Computed values

We ran DFT (r2SCAN) on a Ga atom (bonded to 5 O at 1.85 to 2.14 Å) in amorphous InGaZnO4 of low density (5.53 g/cm³) (defect-free, quenched sample 3) (remark: such values missed their lab check; a learned potential made the glass) and found that its ⁷¹Ga quadrupole coupling C_Q (eQV_zz/h) is 10.5 MHz and its EFG asymmetry parameter η is 0.73.